Calculated properties

## Al₂PdNiMg₄ in P-6m2, m/n superlattice, m = 3, n = 3
r2SCAN meta-GGA results
remark: doubtful: the k-mesh, or the interpolation on it, may be too coarse
mean density of states in a window of roughly ±0.4 eV centred on E_F: 0.318 states/eV per atom

## D019 Ir₃W
HSE06 hybrid DFT results
mean density of states in a window of roughly ±0.4 eV centred on E_F: 0.446 states/eV per atom

## Ag2AlInSe4 in Pm, 1 + 1 superlattice
DFT (PBEsol) results
mean density of states in a window of roughly ±0.4 eV centred on E_F: 0.075 states/eV per atom

## In₄AuAg in P-3m1, m/n superlattice, m = 4, n = 4
r²SCAN+SOC results
mean density of states in a window of roughly ±0.4 eV centred on E_F: 0.324 states/eV per atom

## Ti2Cr in I4/mmm
WC results
mean density of states in a window of roughly ±0.4 eV centred on E_F: 1.647 states/eV per atom

## Pd₄W in I4/m
DFT (PBEsol) results
mean density of states in a window of roughly ±0.4 eV centred on E_F: 0.693 states/eV per atom

## AlY₃Mg₂ in P-3m1
HSE06 hybrid DFT results
mean density of states in a window of roughly ±0.4 eV centred on E_F: 0.655 states/eV per atom

## In₂S in R-3m
DFT (PBEsol) results
mean density of states in a window of roughly ±0.4 eV centred on E_F: 0.332 states/eV per atom

## Cu2AuGaSe4 in I-42m
r2SCAN meta-GGA results
mean density of states in a window of roughly ±0.4 eV centred on E_F: 0.555 states/eV per atom

## Au₂Li in Fd-3m
BLYP results
mean density of states in a window of roughly ±0.4 eV centred on E_F: 0.284 states/eV per atom

## FeCoNiPt in Pmm2, 1 + 1 superlattice
SCAN results
mean density of states in a window of roughly ±0.4 eV centred on E_F: 0.578 states/eV per atom
spin polarization near the Fermi level: -50.58 %
largest atomic spin magnetic moment: 3.220 μB

## RhIrW₂ in Pmma, m/n superlattice, m = 1, n = 1
DFT-LDA results
mean density of states in a window of roughly ±0.4 eV centred on E_F: 0.700 states/eV per atom

## MoAs in P-6m2
OFR2 results
mean density of states in a window of roughly ±0.4 eV centred on E_F: 0.479 states/eV per atom

## Au₄Pd in Immm
optB86b-vdW results
mean density of states in a window of roughly ±0.4 eV centred on E_F: 0.358 states/eV per atom

## ScLuSe₂ in P-6m2, m/n superlattice, m = 2, n = 2
DFT (PBEsol) results
mean density of states in a window of roughly ±0.4 eV centred on E_F: 0.417 states/eV per atom

## GaAlFe₄Ti₂ in P4/mmm, m/n superlattice, m = 1, n = 1
r2SCAN meta-GGA results
mean density of states in a window of roughly ±0.4 eV centred on E_F: 0.793 states/eV per atom
spin polarization near the Fermi level: -65.23 %
largest atomic spin magnetic moment: 0.601 μB

## Ni₂B in P6₃/mmc
r2SCAN meta-GGA results
mean density of states in a window of roughly ±0.4 eV centred on E_F: 0.570 states/eV per atom

## CoAg2NiAl4 in Pmmm
DFT (PBEsol) results
mean density of states in a window of roughly ±0.4 eV centred on E_F: 0.375 states/eV per atom
spin polarization near the Fermi level: -7.23 %
largest atomic spin magnetic moment: 0.317 μB
VRH shear modulus G: 55.32 GPa
Young's modulus (Voigt–Reuss–Hill average): 146.2 GPa
Poisson's ratio from the Hill-averaged bulk and shear moduli: 0.321

## NpAlGa in P6/mmm, 2 + 2 superlattice
DFT (PBEsol) results
mean density of states in a window of roughly ±0.4 eV centred on E_F: 1.593 states/eV per atom
spin polarization near the Fermi level: 38.57 %
largest atomic spin magnetic moment: 3.294 μB

## V₄W in I4/m
AM05 results
mean density of states in a window of roughly ±0.4 eV centred on E_F: 1.393 states/eV per atom

## Ni₂SrGe in R-3m
DFT (PBEsol) results
mean density of states in a window of roughly ±0.4 eV centred on E_F: 0.618 states/eV per atom

## 4Hb-TaS₂
rVV10 results
mean density of states in a window of roughly ±0.4 eV centred on E_F: 0.543 states/eV per atom

## Al₂PtCuCo in Pmm2, m/n superlattice, m = 1, n = 1
DFT-LDA results
mean density of states in a window of roughly ±0.4 eV centred on E_F: 0.559 states/eV per atom

## Bi₂Hf in P4/nmm
MS-B86bl results
mean density of states in a window of roughly ±0.4 eV centred on E_F: 0.383 states/eV per atom

## Co₂NiFeZr₈ in P422, m/n superlattice, m = 1, n = 1
r2SCAN meta-GGA results
mean density of states in a window of roughly ±0.4 eV centred on E_F: 1.063 states/eV per atom

## W2IrPt in Pmm2, 3 + 3 superlattice
DFT (PBEsol) results
mean density of states in a window of roughly ±0.4 eV centred on E_F: 0.530 states/eV per atom

## GaZr₃C in Cmcm
mTASK results
mean density of states in a window of roughly ±0.4 eV centred on E_F: 0.537 states/eV per atom

## Al₂CrMnV₄ in Pmmm, m/n superlattice, m = 2, n = 2
DFT (PBEsol) results
mean density of states in a window of roughly ±0.4 eV centred on E_F: 1.055 states/eV per atom

## In₄NiCuAg₂ in P-6m2, m/n superlattice, m = 2, n = 2
WC results
mean density of states in a window of roughly ±0.4 eV centred on E_F: 0.414 states/eV per atom

## Zr₂Hf₂CN₂ in I-4m2, m/n superlattice, m = 1, n = 1
DFT (PBEsol) results
mean density of states in a window of roughly ±0.4 eV centred on E_F: 0.508 states/eV per atom

## Cu₄ScGd in Pmna, m/n superlattice, m = 2, n = 2
DFT (PBEsol) results
mean density of states in a window of roughly ±0.4 eV centred on E_F: 0.730 states/eV per atom
spin polarization near the Fermi level: -6.79 %
largest atomic spin magnetic moment: 7.020 μB

## FeZr₆Se₂ in P-62m
SCAN+rVV10 results
mean density of states in a window of roughly ±0.4 eV centred on E_F: 0.740 states/eV per atom